Simulation summary

At the r²SCAN+rVV10 level, TiO<sub>2</sub> (rutile) ((111) film at -3% biaxial strain, space group Cm, the ideal rutile cell's axes a ≤ b) (remark: not checked against measurements) shows a lattice parameter a of 4.486 Å, a b-axis length of 4.486 Å, a c-axis lattice constant of 2.963 Å, a V per formula unit of 29.78 Å^3 and a largest departure of a unit-cell angle from 90° of 2.0 °.
At the DFT (LDA) level, the polar Pca2₁ phase of Hf<sub>0.5</sub>Zr<sub>0.5</sub>O<sub>2</sub> with 9.38 cat.% Pb and compensating vacancies on 4.69% of O sites (zero stress, one Zr<sub>15</sub>Hf<sub>14</sub>Pb<sub>3</sub>O<sub>61</sub> special quasirandom structure (SQS)) (remark: not checked against measurements) shows a lattice parameter a of 5.242 Å, a b-axis lattice constant of 4.989 Å and a c-axis lattice parameter of 5.078 Å.
At the hybrid DFT (HSE06) level, polar orthorhombic (Pca21) Hf0.5Zr0.5O2 with Y on 12.5% of the cation sites and Nb on 12.5% of the cation sites (stress-free, one quasi-random Hf12Zr12Y4Nb4O64 cell) (remark: not checked against measurements) shows a lattice parameter a of 5.279 Å, a b-axis lattice constant of 5.062 Å and a c-axis lattice parameter of 5.094 Å.
At the hybrid DFT (HSE06) level, polar orthorhombic (Pca21) ZrO2 with La on 12.5% of the cation sites and compensating vacancies on 3.12% of the O sites, with the dopants clustered on neighbouring sites (stress-free, Zr28La4O62 cell) (remark: not checked against measurements; the polar phase is strongly distorted) shows a lattice parameter a of 5.304 Å, a b-axis lattice constant of 5.133 Å and a c-axis lattice parameter of 5.181 Å.